Simulation summary

## gas-phase dissociative ionization e⁻ + TaMeCl3 → TaCl3 + CH3⁺ + 2 e⁻
r2SCAN-D4//ωB97X-D3(BJ) results
remark: not checked against measurements; a ground state's spin is unsure
thermochemical threshold energy at 0 K: 12.88 eV

## gas-phase dissociative electron attachment e⁻ + CuH(hfac) → Cu(hfac) + H⁻, hfac: hexafluoroacetylacetonato
ωB97M-V//ωB97X-D3(BJ) results
remark: not checked against measurements
thermochemical threshold energy at 0 K: 0.96 eV

## gas-phase dissociative ionization e⁻ + AlMe2(dmae) → AlMe(dmae) + CH3⁺ + 2 e⁻, dmae: 2-dimethylaminoethoxo
B2GP-PLYP-D3(BJ)//ωB97X-D3(BJ) results
remark: not checked against measurements
thermochemical threshold energy at 0 K: 13.41 eV

## Br⁺ fragment ion production via e⁻ + CoBr3 → CoBr2 + Br⁺ + 2e⁻ in the gas phase
B2GP-PLYP-D3(BJ)//ωB97X-D3(BJ) results
remark: not checked against measurements
thermochemical threshold energy at 0 K: 12.97 eV

## gas-phase dissociative ionization e⁻ + Rh(acac)(C2H4) → Rh(acac) + C2H4⁺ + 2 e⁻, acac: acetylacetonato
r2SCAN-D4//ωB97X-D3(BJ) results
remark: not checked against measurements; a ground state's spin is unsure
thermochemical threshold energy at 0 K: 12.31 eV

## gas-phase dissociative electron attachment e⁻ + WOCl4(NHMe2) → WOCl3(NHMe2)⁻ + Cl
PBE0-D3(BJ)//ωB97X-D3(BJ) results
remark: not checked against measurements; a ground state's spin is unsure
thermochemical threshold energy at 0 K: 0.93 eV

## gas-phase dissociative ionization e⁻ + P(vinyl)2 → P(vinyl)⁺ (rearranged) + C2H3 + 2 e⁻
CCSD(T)//ωB97X-D3(BJ) results
remark: not checked against measurements
thermochemical threshold energy at 0 K: 11.96 eV

## gas-phase dissociative electron attachment e⁻ + SnMe2F2 → SnMeF2 + CH3⁻
r2SCAN-D4//ωB97X-D3(BJ) results
remark: not checked against measurements
thermochemical threshold energy at 0 K: 2.77 eV